Calculated properties

amorphous HfO2 with 6.7 OH per nm², recoil ejection of O from the surface, kick along the outward normal to the O atom, which has 3 O-Hf bonds to the surface and lies 3.17 Å below the highest atom, 1.19 nm² cell at 0 K, one trajectory after a recoil of 12.65 eV | r²SCAN molecular dynamics (remark: a learned potential made the glass) | atomic-sphere magnetic moment of the O at t = 43.98 fs: 1.06 μB | atomic-sphere magnetic moment of the O at t = 52.97 fs: 1.11 μB | atomic-sphere magnetic moment of the O at t = 61.97 fs: 1.17 μB | atomic-sphere magnetic moment of the O at t = 72.47 fs: 1.18 μB | atomic-sphere magnetic moment of the O at t = 82.97 fs: 1.18 μB
initially bare cubic TaN(100), then modified (N replaced by O: 5.2 per nm²), recoil ejection of O from the surface, one trajectory with 9.127 eV imparted along the outward normal to the topmost atom, O, held to the surface by 2 O-Ta bonds, 0.77 nm² surface cell at 0 K | r²SCAN molecular dynamics | atomic-sphere magnetic moment of the O at t = 5.32 fs: 0.00 μB | atomic-sphere magnetic moment of the O at t = 11.77 fs: 0.00 μB | atomic-sphere magnetic moment of the O at t = 20.36 fs: 0.99 μB | atomic-sphere magnetic moment of the O at t = 29.19 fs: 1.13 μB | atomic-sphere magnetic moment of the O at t = 43.96 fs: 1.25 μB | atomic-sphere magnetic moment of the O at t = 58.46 fs: 1.32 μB